Simulation summary

crystal & case & functional & remark & estimated outward kinetic energy of the ejected SiH after a recoil of 15.58 eV [eV] \\
\hline
Si0.5Ge0.5(100)-(2×1), with one H on each dimer atom, then modified (added O: 3.3 per nm²) & recoil ejection of SiH from the surface, kick along the outward normal to the group SiH as a whole, which has 1 Si-Ge and 2 Si-O bonds to the surface and whose Si lies 1.36 Å below the highest atom, 1.22 nm² cell at 0 K & r2SCAN molecular dynamics & not checked against measurements & 0.41 \\